{"compound": "La2TiGaS6", "space_group": "Fm-3m", "method": "SevenNet-l3i5 (machine-learned potential)", "lowest optical-branch frequency at the BZ center (negative for an imaginary mode) [cm⁻¹]": -167.0}
{"compound": "TlNbC2", "space_group": "P63mc", "method": "WC", "remark": "doubtful: the gap is so narrow that the bands may be inverted", "m_h* (harmonic average over directions) [m_0]": 0.675}
{"compound": "Ni₂Pt₃MnPd₂", "space_group": "Cmmm, No. 65", "method": "LDA (VWN)", "net spin moment [Bohr magnetons per atom]": 0.61}
{"compound": "RbCsH₂", "space_group": "P4/mmm, No. 123", "method": "GGA-PBE", "lowest optical-branch frequency at the BZ center (negative for an imaginary mode) [cm⁻¹]": 17.21, "orientationally averaged electronic relative permittivity ε_r,∞": 3.417, "isotropically averaged refractive index n(λ → ∞)": 1.849, "extraordinary minus ordinary refractive index": -0.008}